First-principles data

compound, space group, system, method, remark, electronic density of states near the Fermi level (within about 0.4 eV) [states/eV per atom]
VWMoSi6, Fmm2, "neutral C_i, 27-atom simulation cell", optB88-vdW, "doubtful: the average over energy may be far from the value at the Fermi level itself, and can even change the other way", 0.289
YCl, -, "S substituting for Cl in a sheet, 25% S", GGA-PBEsol, -, 0.897
TiZrS2Se2, P-3m1, "neutral H interstitial, 24-atom cell", PBE+D3(BJ), -, 0.328
TaWSSe3, P3m1, "Nb substituting for W, 25% Nb", LDA, -, 0.478